Relaxed structures from a DFT study of the reaction O-Co(MeCp)* + H2O → O-Co(OH)* + MeCpH (co-reactant's ligand exchange; following O-H* + Co(MeCp)2 → O-Co(MeCp)* + MeCpH; the grafted Co is bonded to one O and one OH of the surface) on α-cristobalite SiO2(101) with 4.9 single silanols per nm²

They can include metastable forms and reference structures, such as a clean host or a free molecule. Learned potentials proposed many of the starting structures, and made any amorphous part.

A slab (C6CoH24O65Si32, net moment 3 μB), relaxed in r2SCAN+rVV10 with the first 40 atoms held:
128
Lattice="12.8567 0 0 -2.0524 12.6918 0 0 0 25" pbc="T T F"
H 7.08 2.814 6
H 3.353 5.987 6
H -0.375 9.16 6
H 8.755 12.333 6
H 1.73 0.184 6.474
H 10.859 3.357 6.474
H 7.132 6.53 6.474
H 3.405 9.703 6.474
O 5.86 1.102 7.332
O 2.133 4.275 7.332
O 11.262 7.448 7.332
O 7.535 10.621 7.332
Si 6.589 2.542 7.355
Si 2.862 5.715 7.355
Si -0.866 8.888 7.355
Si 8.264 12.061 7.355
Si 2.254 0.294 7.843
O 9.266 0.518 7.774
Si 11.383 3.467 7.843
O 5.539 3.691 7.774
Si 7.656 6.64 7.843
O 1.812 6.864 7.774
Si 3.929 9.813 7.843
O 10.942 10.037 7.774
O 0 2.816 7.898
O 9.129 5.989 7.898
O 5.402 9.162 7.898
O 1.675 12.335 7.898
Si 5.232 0.017 8.345
O 2.383 1.84 8.29
Si 1.505 3.19 8.345
O 11.512 5.013 8.29
Si 10.634 6.363 8.345
O 7.785 8.186 8.29
Si 6.907 9.536 8.345
O 4.058 11.358 8.29
O 7.806 2.577 8.414
O 4.078 5.75 8.414
O 0.351 8.923 8.414
O 9.48 12.096 8.414
Si 10.781 11.239 8.85
Si 9.105 1.719 8.855
O 10.407 2.675 8.864
Si 5.376 4.891 8.858
O 6.68 5.846 8.865
Si 1.647 8.067 8.851
O 2.958 9.011 8.865
O -0.776 12.196 8.863
O 5.3 0.675 9.809
O 1.539 3.821 9.83
O 10.646 6.999 9.829
O 6.907 10.157 9.835
O 10.59 10.66 10.345
O 8.928 1.149 10.36
O 5.178 4.329 10.361
O 1.405 7.518 10.35
O 1.807 11.627 11.122
Si 4.604 0.366 11.226
O 0.067 2.161 11.233
O 9.221 5.311 11.244
Si 0.883 3.56 11.274
Si 10.002 6.73 11.278
O 5.53 8.471 11.319
Si 6.29 9.9 11.301
O 3.563 1.559 11.543
O -0.114 4.78 11.627
O 8.979 7.922 11.66
O 5.257 11.087 11.672
Si 9.407 1.346 11.896
Si 5.643 4.49 11.906
Si 1.92 7.712 11.872
Si -1.736 10.867 11.862
O 3.383 7.051 12.021
O 10.878 0.737 12.149
O 7.131 3.902 12.118
O -0.264 10.259 12.066
O -1.641 12.433 12.245
O 9.506 2.906 12.299
O 5.736 6.043 12.345
O 2.081 9.259 12.302
O 5.76 0.407 12.363
Si 12.429 1.111 12.371
O 2.036 3.529 12.409
Si 8.67 4.286 12.38
O 11.17 6.748 12.395
Si 4.907 7.424 12.396
O 7.495 9.961 12.379
Si 1.28 10.684 12.356
Si 3.352 2.638 12.733
O 8.364 0.542 12.844
O 4.616 3.646 12.832
Si -0.359 5.904 12.764
Si 8.809 9.097 12.758
O 10.083 10.083 12.83
Si 5.023 12.263 12.759
O 0.894 6.924 12.853
O 1.569 11.479 13.706
O -0.19 1.78 13.841
O 8.853 4.993 13.839
O 5.071 8.037 13.893
H 3.272 0.881 14.098
O 3.04 1.827 14.11
H 0.722 1.737 14.161
H 9.754 5.006 14.189
O -0.692 5.195 14.192
O 8.559 8.478 14.248
H 4.384 8.626 14.231
O 4.705 11.601 14.231
H -0.34 4.311 14.339
H 8.445 7.523 14.314
H 5.47 11.14 14.688
H -0.134 8.724 14.945
H 7.071 9.594 15.002
Co 2.832 10.892 14.989
H 2.392 7.921 15.346
O 6.673 10.365 15.442
H -0.581 10.345 15.484
H 7.42 10.923 15.678
C -0.09 9.418 15.786
C 2.439 8.855 15.891
C 1.318 9.663 16.211
H 4.611 9.059 16.405
C 3.608 9.456 16.437
H -0.675 8.984 16.602
C 1.803 10.792 16.926
C 3.213 10.665 17.079
H 1.198 11.609 17.293
H 3.862 11.346 17.609

A slab (C6CoH22O64Si32, net moment 3 μB), relaxed in r2SCAN+rVV10 with the first 40 atoms held:
125
Lattice="12.8567 0 0 -2.0524 12.6918 0 0 0 25" pbc="T T F"
H 7.08 2.814 6
H 3.353 5.987 6
H -0.375 9.16 6
H 8.755 12.333 6
H 1.73 0.184 6.474
H 10.859 3.357 6.474
H 7.132 6.53 6.474
H 3.405 9.703 6.474
O 5.86 1.102 7.332
O 2.133 4.275 7.332
O 11.262 7.448 7.332
O 7.535 10.621 7.332
Si 6.589 2.542 7.355
Si 2.862 5.715 7.355
Si -0.866 8.888 7.355
Si 8.264 12.061 7.355
Si 2.254 0.294 7.843
O 9.266 0.518 7.774
Si 11.383 3.467 7.843
O 5.539 3.691 7.774
Si 7.656 6.64 7.843
O 1.812 6.864 7.774
Si 3.929 9.813 7.843
O 10.942 10.037 7.774
O 0 2.816 7.898
O 9.129 5.989 7.898
O 5.402 9.162 7.898
O 1.675 12.335 7.898
Si 5.232 0.017 8.345
O 2.383 1.84 8.29
Si 1.505 3.19 8.345
O 11.512 5.013 8.29
Si 10.634 6.363 8.345
O 7.785 8.186 8.29
Si 6.907 9.536 8.345
O 4.058 11.358 8.29
O 7.806 2.577 8.414
O 4.078 5.75 8.414
O 0.351 8.923 8.414
O 9.48 12.096 8.414
Si 9.105 1.719 8.854
O 10.407 2.674 8.865
Si 5.377 4.892 8.858
O 6.681 5.846 8.865
Si 1.651 8.069 8.86
O 2.958 9.016 8.862
Si 10.778 11.238 8.853
O -0.777 12.194 8.863
O 5.274 0.668 9.815
O 1.519 3.821 9.83
O 10.645 6.995 9.828
O 6.94 10.171 9.824
O 10.562 10.663 10.346
O 8.913 1.146 10.356
O 5.178 4.338 10.366
O 1.456 7.54 10.376
O 1.729 11.667 11.148
Si 4.553 0.392 11.228
O 0.02 2.186 11.247
O 9.171 5.34 11.248
O 5.48 8.489 11.231
Si 0.839 3.586 11.269
Si 9.963 6.755 11.265
Si 6.255 9.911 11.252
O 3.541 1.61 11.538
O -0.152 4.818 11.6
O 8.948 7.969 11.594
O 5.22 11.115 11.56
Si 9.362 1.353 11.899
Si 5.614 4.525 11.917
Si 1.898 7.771 11.922
Si 11.051 10.874 11.878
O -0.336 10.271 12.1
O 10.832 0.758 12.178
O 7.095 3.943 12.174
O 3.37 7.157 12.176
O -1.704 12.444 12.248
O 9.453 2.916 12.287
O 5.703 6.086 12.332
O 2.014 9.322 12.341
O 5.716 0.418 12.366
Si 12.385 1.132 12.385
O 1.991 3.569 12.405
Si 8.646 4.31 12.394
O 11.116 6.774 12.399
Si 4.923 7.495 12.395
O 7.399 9.955 12.395
Si 1.196 10.732 12.391
Si 3.31 2.683 12.73
Si -0.402 5.934 12.749
Si 8.728 9.093 12.743
Si 4.981 12.246 12.685
O 8.303 0.539 12.826
O 4.569 3.698 12.838
O 0.845 6.955 12.847
O 9.996 10.09 12.83
O 1.43 11.564 13.727
O 5.18 8.241 13.831
O -0.218 1.803 13.851
O 8.891 5.001 13.851
H 3.183 0.913 14.082
O 2.992 1.87 14.105
O 4.638 11.452 14.1
H 0.698 1.761 14.162
H 9.802 4.964 14.177
O -0.746 5.2 14.164
H 6.086 8.173 14.167
O 8.374 8.368 14.16
H 4.979 10.546 14.167
H -0.36 4.331 14.32
H 8.744 7.492 14.314
Co 2.707 11.484 15.107
H -0.611 11.26 15.993
H 1.651 0.277 16.396
C -0.181 11.951 16.721
H 4.137 1.13 16.842
C 4.33 0.068 16.898
H 1.491 9.521 16.877
C 1.964 10.492 16.905
C 1.288 11.744 16.867
C 3.365 10.737 17.001
C 3.555 12.148 16.998
H 4.503 12.663 17.038
H 4.136 9.986 17.088
H -0.696 11.79 17.673

A slab (C6CoH22O64Si32, net moment 3 μB), relaxed in r2SCAN+rVV10 with the first 40 atoms held:
125
Lattice="12.8567 0 0 -2.0524 12.6918 0 0 0 25" pbc="T T F"
H 7.08 2.814 6
H 3.353 5.987 6
H -0.375 9.16 6
H 8.755 12.333 6
H 1.73 0.184 6.474
H 10.859 3.357 6.474
H 7.132 6.53 6.474
H 3.405 9.703 6.474
O 5.86 1.102 7.332
O 2.133 4.275 7.332
O 11.262 7.448 7.332
O 7.535 10.621 7.332
Si 6.589 2.542 7.355
Si 2.862 5.715 7.355
Si -0.866 8.888 7.355
Si 8.264 12.061 7.355
Si 2.254 0.294 7.843
O 9.266 0.518 7.774
Si 11.383 3.467 7.843
O 5.539 3.691 7.774
Si 7.656 6.64 7.843
O 1.812 6.864 7.774
Si 3.929 9.813 7.843
O 10.942 10.037 7.774
O 0 2.816 7.898
O 9.129 5.989 7.898
O 5.402 9.162 7.898
O 1.675 12.335 7.898
Si 5.232 0.017 8.345
O 2.383 1.84 8.29
Si 1.505 3.19 8.345
O 11.512 5.013 8.29
Si 10.634 6.363 8.345
O 7.785 8.186 8.29
Si 6.907 9.536 8.345
O 4.058 11.358 8.29
O 7.806 2.577 8.414
O 4.078 5.75 8.414
O 0.351 8.923 8.414
O 9.48 12.096 8.414
Si 9.105 1.72 8.852
O 10.407 2.676 8.864
Si 5.376 4.89 8.855
O 6.679 5.847 8.865
Si 1.652 8.068 8.859
O 2.957 9.018 8.862
Si 10.778 11.238 8.852
O -0.777 12.194 8.863
O 5.283 0.677 9.809
O 1.519 3.822 9.83
O 10.649 7 9.826
O 6.913 10.17 9.83
O 10.559 10.664 10.345
O 8.921 1.147 10.354
O 5.179 4.306 10.35
O 1.472 7.524 10.372
O 1.713 11.691 11.124
Si 4.547 0.41 11.215
O 9.156 5.365 11.242
O 0.016 2.203 11.256
Si 0.844 3.597 11.274
Si 9.962 6.771 11.262
O 5.46 8.517 11.272
Si 6.244 9.933 11.274
O 3.534 1.631 11.511
O -0.138 4.837 11.604
O 8.955 7.992 11.587
O 5.227 11.146 11.611
Si 9.376 1.376 11.892
Si 5.621 4.508 11.896
Si 1.909 7.777 11.916
Si 11.053 10.883 11.873
O -0.335 10.276 12.091
O 10.836 0.765 12.183
O 7.104 3.928 12.159
O 3.37 7.157 12.213
O -1.697 12.454 12.235
O 9.483 2.943 12.258
O 5.713 6.075 12.267
O 2.023 9.338 12.294
O 5.698 0.44 12.362
Si 12.39 1.139 12.389
O 1.995 3.576 12.413
Si 8.648 4.32 12.381
O 11.112 6.783 12.399
Si 4.933 7.478 12.411
O 7.405 9.972 12.402
Si 1.199 10.743 12.361
Si 3.315 2.684 12.723
Si -0.399 5.954 12.749
Si 8.733 9.109 12.741
Si 4.976 12.305 12.707
O 8.302 0.595 12.827
O 4.577 3.696 12.831
O 0.841 6.986 12.849
O 10.002 10.104 12.836
O 1.466 11.554 13.707
O 8.887 5.002 13.843
O -0.209 1.794 13.86
O 5.225 8.131 13.876
H 3.221 0.898 14.059
O 3.01 1.85 14.086
H 0.705 1.746 14.174
H 9.793 4.956 14.177
O -0.737 5.232 14.171
H 6.151 8.1 14.159
O 8.383 8.377 14.157
O 4.642 11.594 14.168
H 8.77 7.509 14.317
H -0.32 4.383 14.354
H 5.237 10.882 14.436
H -0.103 8.616 14.984
Co 2.699 10.975 15.014
H 2.493 8.027 15.311
H -0.66 10.204 15.521
C -0.104 9.314 15.823
C 2.461 8.937 15.894
C 1.287 9.655 16.238
H 4.61 9.285 16.364
C 3.585 9.617 16.436
H -0.654 8.845 16.644
C 1.693 10.811 16.962
C 3.111 10.787 17.099
H 1.033 11.576 17.344
H 3.711 11.507 17.634

A slab (CoH16O65Si32, net moment 1 μB), relaxed in r2SCAN+rVV10 with the first 40 atoms held:
114
Lattice="12.8567 0 0 -2.0524 12.6918 0 0 0 25" pbc="T T F"
H 7.08 2.814 6
H 3.353 5.987 6
H -0.375 9.16 6
H 8.755 12.333 6
H 1.73 0.184 6.474
H 10.859 3.357 6.474
H 7.132 6.53 6.474
H 3.405 9.703 6.474
O 5.86 1.102 7.332
O 2.133 4.275 7.332
O 11.262 7.448 7.332
O 7.535 10.621 7.332
Si 6.589 2.542 7.355
Si 2.862 5.715 7.355
Si -0.866 8.888 7.355
Si 8.264 12.061 7.355
Si 2.254 0.294 7.843
O 9.266 0.518 7.774
Si 11.383 3.467 7.843
O 5.539 3.691 7.774
Si 7.656 6.64 7.843
O 1.812 6.864 7.774
Si 3.929 9.813 7.843
O 10.942 10.037 7.774
O 0 2.816 7.898
O 9.129 5.989 7.898
O 5.402 9.162 7.898
O 1.675 12.335 7.898
Si 5.232 0.017 8.345
O 2.383 1.84 8.29
Si 1.505 3.19 8.345
O 11.512 5.013 8.29
Si 10.634 6.363 8.345
O 7.785 8.186 8.29
Si 6.907 9.536 8.345
O 4.058 11.358 8.29
O 7.806 2.577 8.414
O 4.078 5.75 8.414
O 0.351 8.923 8.414
O 9.48 12.096 8.414
Si 9.112 1.727 8.834
O 10.409 2.682 8.863
Si 5.374 4.894 8.863
O 6.681 5.843 8.862
Si 1.643 8.062 8.854
O 2.953 9.013 8.865
Si 10.774 11.237 8.85
O -0.774 12.188 8.863
O 1.54 3.829 9.823
O 10.645 7.017 9.819
O 6.957 10.119 9.849
O 5.32 0.577 9.875
O 8.947 1.147 10.327
O 1.382 7.481 10.335
O 10.51 10.689 10.341
O 5.169 4.349 10.373
O 1.693 11.586 11.142
O 0.065 2.152 11.2
O 9.118 5.416 11.22
Si 4.563 0.27 11.265
Si 0.871 3.557 11.259
Si 9.971 6.792 11.263
O 5.451 8.487 11.288
Si 6.303 9.855 11.294
O 3.632 1.529 11.615
O -0.145 4.753 11.614
O 8.996 8.024 11.624
O 5.354 11.145 11.594
Si 9.428 1.456 11.835
Si 5.622 4.535 11.924
Si 1.862 7.673 11.869
Si 11.019 10.888 11.864
O 3.337 7.051 12.025
O -0.401 10.194 12.016
O 7.107 3.933 12.131
O 10.855 0.792 12.162
O 9.538 3.02 12.172
O -1.665 12.451 12.241
O 1.952 9.228 12.281
Si 12.42 1.137 12.366
O 2.037 3.51 12.377
Si 8.644 4.359 12.356
O 5.693 6.087 12.366
O 11.133 6.732 12.379
Si 4.846 7.469 12.422
Si 1.117 10.621 12.353
O 5.655 0.111 12.539
O 7.402 9.88 12.474
Si 5.161 12.276 12.701
O 8.287 0.753 12.754
Si 3.354 2.651 12.758
O 4.604 3.671 12.847
Si -0.413 5.87 12.758
O 0.852 6.871 12.847
Si 8.784 9.096 12.825
O 9.97 10.185 12.86
O 1.288 11.409 13.739
O -0.203 1.843 13.816
O 8.834 4.994 13.834
O 4.991 8.152 13.87
H 3.104 0.905 14.135
Co 3.103 11.405 14.094
H 0.691 1.785 14.18
O 3.033 1.873 14.151
O -0.77 5.144 14.167
H 9.738 5.101 14.161
O 5.056 11.655 14.237
H -0.462 4.24 14.298
O 8.724 8.412 14.281
H 4.279 8.715 14.274
H 8.195 7.619 14.404
H 5.541 10.857 14.488
H 2.357 9.433 15.016
O 3.227 9.85 14.971

A slab (CoH16O65Si32, net moment 1 μB), relaxed in r2SCAN+rVV10 with the first 40 atoms held:
114
Lattice="12.8567 0 0 -2.0524 12.6918 0 0 0 25" pbc="T T F"
H 7.08 2.814 6
H 3.353 5.987 6
H -0.375 9.16 6
H 8.755 12.333 6
H 1.73 0.184 6.474
H 10.859 3.357 6.474
H 7.132 6.53 6.474
H 3.405 9.703 6.474
O 5.86 1.102 7.332
O 2.133 4.275 7.332
O 11.262 7.448 7.332
O 7.535 10.621 7.332
Si 6.589 2.542 7.355
Si 2.862 5.715 7.355
Si -0.866 8.888 7.355
Si 8.264 12.061 7.355
Si 2.254 0.294 7.843
O 9.266 0.518 7.774
Si 11.383 3.467 7.843
O 5.539 3.691 7.774
Si 7.656 6.64 7.843
O 1.812 6.864 7.774
Si 3.929 9.813 7.843
O 10.942 10.037 7.774
O 0 2.816 7.898
O 9.129 5.989 7.898
O 5.402 9.162 7.898
O 1.675 12.335 7.898
Si 5.232 0.017 8.345
O 2.383 1.84 8.29
Si 1.505 3.19 8.345
O 11.512 5.013 8.29
Si 10.634 6.363 8.345
O 7.785 8.186 8.29
Si 6.907 9.536 8.345
O 4.058 11.358 8.29
O 7.806 2.577 8.414
O 4.078 5.75 8.414
O 0.351 8.923 8.414
O 9.48 12.096 8.414
Si 9.112 1.726 8.834
O 10.409 2.681 8.863
Si 5.377 4.897 8.852
O 6.681 5.847 8.862
Si 1.644 8.06 8.851
O 2.95 9.016 8.864
Si 10.774 11.236 8.851
O -0.775 12.189 8.863
O 1.544 3.821 9.827
O 10.653 7.025 9.816
O 6.955 10.145 9.839
O 5.273 0.582 9.882
O 8.944 1.142 10.326
O 1.411 7.429 10.316
O 10.515 10.674 10.338
O 5.192 4.334 10.353
O 0.09 2.143 11.226
O 9.177 5.411 11.237
O 1.663 11.633 11.216
Si 4.552 0.306 11.304
Si 0.886 3.553 11.27
Si 10.004 6.801 11.272
O 5.433 8.545 11.276
Si 6.307 9.897 11.289
O -0.136 4.746 11.622
O 9.013 8.017 11.639
O 5.371 11.186 11.614
O 3.651 1.58 11.701
Si 9.453 1.442 11.827
Si 1.917 7.642 11.838
Si 5.696 4.573 11.875
Si 11.048 10.854 11.856
O 3.394 7.019 12.017
O -0.379 10.142 11.99
O 10.877 0.756 12.126
O 7.158 3.922 12.092
O 9.592 3.005 12.156
O 2.013 9.207 12.182
O -1.635 12.419 12.229
O 5.809 6.134 12.26
Si 12.441 1.097 12.36
O 2.054 3.533 12.388
Si 8.694 4.34 12.352
O 11.18 6.758 12.376
Si 4.901 7.472 12.39
Si 1.136 10.566 12.363
O 5.665 0.148 12.547
O 7.421 9.9 12.454
Si 5.158 12.316 12.719
O 8.313 0.771 12.771
Si 3.416 2.759 12.787
O 4.654 3.793 12.838
Si -0.376 5.881 12.755
O 0.908 6.86 12.837
Si 8.789 9.104 12.824
O 10.002 10.161 12.865
O -0.199 1.774 13.828
O 8.85 4.938 13.847
O 1.298 11.197 13.815
O 5.083 8.078 13.867
Co 3.091 11.349 14.146
O 3.211 2.078 14.248
H 9.74 5.119 14.172
O -0.728 5.17 14.175
H 0.63 1.564 14.271
H -0.424 4.264 14.303
O 8.682 8.44 14.29
H 4.401 8.685 14.274
O 5.035 11.714 14.263
H 7.96 7.828 14.456
H 5.57 10.964 14.554
H 3.635 2.493 15.001
H 2.503 9.297 14.965
O 3.351 9.757 14.951

A slab (CoH16O65Si32, net moment 3 μB), relaxed in r2SCAN+rVV10 with the first 40 atoms held:
114
Lattice="12.8567 0 0 -2.0524 12.6918 0 0 0 25" pbc="T T F"
H 7.08 2.814 6
H 3.353 5.987 6
H -0.375 9.16 6
H 8.755 12.333 6
H 1.73 0.184 6.474
H 10.859 3.357 6.474
H 7.132 6.53 6.474
H 3.405 9.703 6.474
O 5.86 1.102 7.332
O 2.133 4.275 7.332
O 11.262 7.448 7.332
O 7.535 10.621 7.332
Si 6.589 2.542 7.355
Si 2.862 5.715 7.355
Si -0.866 8.888 7.355
Si 8.264 12.061 7.355
Si 2.254 0.294 7.843
O 9.266 0.518 7.774
Si 11.383 3.467 7.843
O 5.539 3.691 7.774
Si 7.656 6.64 7.843
O 1.812 6.864 7.774
Si 3.929 9.813 7.843
O 10.942 10.037 7.774
O 0 2.816 7.898
O 9.129 5.989 7.898
O 5.402 9.162 7.898
O 1.675 12.335 7.898
Si 5.232 0.017 8.345
O 2.383 1.84 8.29
Si 1.505 3.19 8.345
O 11.512 5.013 8.29
Si 10.634 6.363 8.345
O 7.785 8.186 8.29
Si 6.907 9.536 8.345
O 4.058 11.358 8.29
O 7.806 2.577 8.414
O 4.078 5.75 8.414
O 0.351 8.923 8.414
O 9.48 12.096 8.414
Si 9.108 1.721 8.846
O 10.408 2.676 8.864
Si 5.375 4.89 8.853
O 6.678 5.845 8.864
Si 1.652 8.065 8.855
O 2.952 9.023 8.863
Si 10.78 11.238 8.852
O -0.774 12.193 8.863
O 5.273 0.655 9.826
O 1.539 3.845 9.817
O 10.63 7.005 9.827
O 6.909 10.163 9.832
O 8.935 1.138 10.345
O 5.167 4.286 10.336
O 1.474 7.491 10.355
O 10.578 10.677 10.351
O 0.082 2.196 11.228
O 1.741 11.695 11.229
Si 4.577 0.413 11.254
Si 0.869 3.612 11.26
O 9.162 5.406 11.298
Si 9.976 6.806 11.29
O 5.465 8.536 11.324
Si 6.272 9.933 11.293
O 3.57 1.627 11.58
O -0.142 4.822 11.595
O 8.992 8.04 11.632
O 5.262 11.165 11.623
Si 9.439 1.403 11.86
Si 5.662 4.502 11.864
Si 1.946 7.706 11.891
Si 11.082 10.897 11.876
O 10.894 0.772 12.136
O 7.129 3.865 12.078
O -0.315 10.253 12.088
O 9.545 2.969 12.202
O 5.788 6.069 12.203
O 3.41 7.088 12.159
O -1.626 12.468 12.232
O 2.063 9.278 12.258
O 5.738 0.429 12.397
Si 12.445 1.147 12.365
O 2.028 3.616 12.39
Si 8.651 4.309 12.38
O 11.159 6.798 12.391
Si 4.968 7.44 12.427
O 7.438 9.999 12.405
Si 1.218 10.661 12.379
Si 3.342 2.74 12.738
Si 5.06 12.346 12.695
O 8.373 0.635 12.822
O 4.617 3.727 12.835
Si -0.381 5.936 12.752
O 0.885 6.941 12.843
Si 8.773 9.156 12.797
O 10.035 10.162 12.858
O -0.187 1.827 13.83
O 1.492 11.328 13.822
O 8.755 4.888 13.886
O 5.334 7.967 13.902
O 2.999 1.98 14.14
H 3.295 1.064 14.22
H 0.721 1.804 14.164
O -0.693 5.207 14.17
H 9.619 5.16 14.214
O 4.779 11.677 14.2
H -0.426 4.286 14.268
O 8.587 8.501 14.26
H 7.739 8.068 14.42
H 4.732 8.47 14.509
H 5.503 11.211 14.636
Co 2.983 10.761 14.689
O 3.886 9.441 15.542
H 3.49 8.934 16.254

A slab (CoH16O65Si32, net moment 1 μB), relaxed in r2SCAN+rVV10 with the first 40 atoms held:
114
Lattice="12.8567 0 0 -2.0524 12.6918 0 0 0 25" pbc="T T F"
H 7.08 2.814 6
H 3.353 5.987 6
H -0.375 9.16 6
H 8.755 12.333 6
H 1.73 0.184 6.474
H 10.859 3.357 6.474
H 7.132 6.53 6.474
H 3.405 9.703 6.474
O 5.86 1.102 7.332
O 2.133 4.275 7.332
O 11.262 7.448 7.332
O 7.535 10.621 7.332
Si 6.589 2.542 7.355
Si 2.862 5.715 7.355
Si -0.866 8.888 7.355
Si 8.264 12.061 7.355
Si 2.254 0.294 7.843
O 9.266 0.518 7.774
Si 11.383 3.467 7.843
O 5.539 3.691 7.774
Si 7.656 6.64 7.843
O 1.812 6.864 7.774
Si 3.929 9.813 7.843
O 10.942 10.037 7.774
O 0 2.816 7.898
O 9.129 5.989 7.898
O 5.402 9.162 7.898
O 1.675 12.335 7.898
Si 5.232 0.017 8.345
O 2.383 1.84 8.29
Si 1.505 3.19 8.345
O 11.512 5.013 8.29
Si 10.634 6.363 8.345
O 7.785 8.186 8.29
Si 6.907 9.536 8.345
O 4.058 11.358 8.29
O 7.806 2.577 8.414
O 4.078 5.75 8.414
O 0.351 8.923 8.414
O 9.48 12.096 8.414
Si 9.111 1.726 8.837
O 10.408 2.681 8.863
Si 5.375 4.891 8.859
O 6.679 5.845 8.864
Si 1.649 8.067 8.865
O 2.957 9.017 8.86
Si 10.771 11.235 8.852
O -0.776 12.186 8.864
O 1.517 3.818 9.829
O 10.659 7.011 9.819
O 6.932 10.153 9.835
O 5.318 0.599 9.861
O 8.938 1.148 10.331
O 10.48 10.673 10.335
O 5.174 4.31 10.355
O 1.456 7.537 10.38
O 1.673 11.602 11.091
Si 4.527 0.296 11.232
O 0.03 2.164 11.239
O 9.122 5.39 11.198
Si 9.961 6.775 11.246
Si 0.847 3.565 11.271
O 5.459 8.489 11.254
Si 6.269 9.885 11.274
O 3.581 1.554 11.554
O -0.149 4.786 11.617
O 8.964 7.998 11.577
O 5.283 11.13 11.612
Si 9.393 1.433 11.852
Si 5.612 4.499 11.907
Si 1.874 7.766 11.937
Si 10.985 10.863 11.861
O -0.421 10.201 11.994
O 10.821 0.779 12.187
O 9.516 2.997 12.201
O 7.105 3.932 12.151
O 3.352 7.176 12.197
O -1.725 12.426 12.241
O 5.677 6.061 12.304
Si 1.074 10.704 12.347
Si 12.386 1.125 12.388
O 2.018 3.531 12.384
Si 8.646 4.35 12.352
O 11.103 6.748 12.387
Si 4.912 7.479 12.418
O 1.928 9.319 12.361
O 7.395 9.926 12.428
O 5.611 0.163 12.508
Si 3.324 2.639 12.738
Si 5.091 12.265 12.721
O 8.243 0.725 12.754
O 4.591 3.646 12.833
Si -0.418 5.91 12.754
O 0.83 6.926 12.849
Si 8.726 9.07 12.769
O 9.961 10.103 12.858
O 1.156 11.624 13.656
O -0.219 1.8 13.848
O 8.896 5.033 13.81
O 5.199 8.173 13.858
H 3.033 0.848 14.042
O 3.007 1.825 14.105
H 9.801 4.974 14.149
H 0.679 1.734 14.199
O -0.789 5.191 14.167
H 6.092 8.079 14.213
O 8.398 8.307 14.165
Co 2.956 11.689 14.156
H 8.753 7.42 14.293
O 4.96 11.682 14.262
H -0.376 4.345 14.368
H 5.172 10.763 14.482
O 2.867 10.535 15.459
H 1.958 10.24 15.597

A slab (CoH16O65Si32, net moment 3 μB), relaxed in r2SCAN+rVV10 with the first 40 atoms held:
114
Lattice="12.8567 0 0 -2.0524 12.6918 0 0 0 25" pbc="T T F"
H 7.08 2.814 6
H 3.353 5.987 6
H -0.375 9.16 6
H 8.755 12.333 6
H 1.73 0.184 6.474
H 10.859 3.357 6.474
H 7.132 6.53 6.474
H 3.405 9.703 6.474
O 5.86 1.102 7.332
O 2.133 4.275 7.332
O 11.262 7.448 7.332
O 7.535 10.621 7.332
Si 6.589 2.542 7.355
Si 2.862 5.715 7.355
Si -0.866 8.888 7.355
Si 8.264 12.061 7.355
Si 2.254 0.294 7.843
O 9.266 0.518 7.774
Si 11.383 3.467 7.843
O 5.539 3.691 7.774
Si 7.656 6.64 7.843
O 1.812 6.864 7.774
Si 3.929 9.813 7.843
O 10.942 10.037 7.774
O 0 2.816 7.898
O 9.129 5.989 7.898
O 5.402 9.162 7.898
O 1.675 12.335 7.898
Si 5.232 0.017 8.345
O 2.383 1.84 8.29
Si 1.505 3.19 8.345
O 11.512 5.013 8.29
Si 10.634 6.363 8.345
O 7.785 8.186 8.29
Si 6.907 9.536 8.345
O 4.058 11.358 8.29
O 7.806 2.577 8.414
O 4.078 5.75 8.414
O 0.351 8.923 8.414
O 9.48 12.096 8.414
Si 9.109 1.721 8.851
O 10.407 2.678 8.865
Si 5.378 4.895 8.855
O 6.681 5.85 8.862
Si 1.649 8.062 8.851
O 2.951 9.021 8.862
Si 10.778 11.236 8.855
O -0.776 12.192 8.863
O 1.512 3.842 9.815
O 10.65 7.013 9.82
O 6.949 10.189 9.816
O 5.225 0.625 9.854
O 1.46 7.444 10.329
O 10.562 10.655 10.344
O 8.938 1.151 10.357
O 5.201 4.347 10.364
O 0.067 2.186 11.25
O 9.177 5.37 11.235
O 5.427 8.547 11.192
Si 6.249 9.936 11.236
Si 4.516 0.441 11.296
Si 0.836 3.614 11.256
Si 9.969 6.783 11.257
O 1.641 11.75 11.325
O 5.238 11.166 11.542
O -0.196 4.818 11.573
O 8.95 7.994 11.581
O 3.599 1.711 11.657
Si 9.413 1.389 11.889
Si 5.658 4.589 11.902
Si 1.915 7.707 11.862
Si 11.045 10.861 11.88
O 3.39 7.107 12.14
O -0.366 10.205 12.114
O 10.872 0.786 12.188
O 7.122 3.968 12.172
O 2.031 9.28 12.154
O -1.678 12.431 12.229
O 9.492 2.953 12.26
O 5.792 6.163 12.26
Si 12.438 1.133 12.393
O 1.995 3.672 12.373
Si 8.673 4.338 12.387
O 11.121 6.802 12.392
Si 4.927 7.52 12.354
O 7.374 9.955 12.394
Si 1.168 10.629 12.432
O 5.698 0.392 12.451
Si -0.409 5.937 12.729
Si 8.711 9.102 12.741
Si 5.039 12.283 12.674
O 8.33 0.596 12.815
Si 3.321 2.846 12.804
O 0.864 6.929 12.817
O 9.962 10.116 12.832
O 4.592 3.85 12.856
O 8.93 5.023 13.843
O 5.162 8.273 13.791
O -0.144 1.79 13.854
O 1.428 11.139 13.913
O -0.761 5.213 14.146
H 6.058 8.187 14.149
O 8.352 8.366 14.149
O 4.717 11.508 14.117
H 0.774 1.77 14.167
O 2.955 2.208 14.229
H 9.842 4.982 14.165
H 4.933 10.563 14.18
H 8.735 7.496 14.31
H -0.312 4.387 14.354
Co 2.802 12.16 14.555
H 3.687 1.816 14.805
O 4.854 1.047 15.492
H 4.792 1 16.449
